DFT results

Formula	Case	Functional	Remark	Reactive adsorption energy from the gas (negative if exothermic) [eV]
trimethylsilyl chloride on clean Ni(100)	coverage 1.04 per nm², reacted: split into SiC3H9 (on Ni) and Cl (on Ni), 1 Si-Cl bond opened	r²SCAN+rVV10	this method missed its lab check; other products may be lower	-2.20